First-principles data

V_O in the a-SiO2/W(110) stack (two W(110) electrodes, O excess of 1.8 nm⁻²), amorphous SiO2 region, 5.7 Å away from the last atomic plane of the electrode at interface 1, bonded to 2×Si, 8.8×10¹³ cm⁻²; LAK (remark: one site in one model; not checked against measurements); defect formation energy for electrons exchanged with the electrode Fermi level, with respect to O2 molecules: 5.26 eV; O scavenging energy with the electrode interior taking up this site's O interstitially (negative = energy gain): 5.97 eV; segregation energy of this site's O to the nearer interface (negative = segregation favored): 1.14 eV